DFT results

rhombohedral lead zirconate in R3c | r2SCAN+rVV10 with PBEsol's Born charges and ε∞ (remark: not checked against measurements; the cell is polar, so this may be a frozen ferroelectric's response) | static k value (at 0 K): 74.9
HfO2(-111) (monoclinic, hydroxylated, terminal OH 2.3/nm², bridging OH 2.3/nm²), band of the skeletal bend at Hf bonded to seven O (mixed with the Mo-C stretch of C bonded to Mo and O; one mode per cell) at the reacting site after the step Mo(CO)6 → Mo(CO)5* + CO, 1.3 nm² cell | PBEsol (remark: not checked against measurements; the product may have lower forms; rough, from few k-points) | in-plane IR intensity per cell (x + y): 83 km/mol